DFT results

Si vacancy with added 2 H near the interface of SiO2 on the polar faces of 4H-SiC, interface 1 (SiO2 on the silicon face, (0001), of 4H-SiC), 0.7 Å into the 4H-SiC by DFT (r2SCAN) (remark: one site in one model; this method missed its lab check) => C-H bond length (charge state -1) 1.094 Å, harmonic C-H stretch wavenumber (charge state -1) 3046 cm-1, anharmonic C-H stretch wavenumber (charge state -1) 2919 cm-1, harmonic C-D stretch wavenumber (charge state -1) 2236 cm-1, anharmonic C-D stretch wavenumber (charge state -1) 2168 cm-1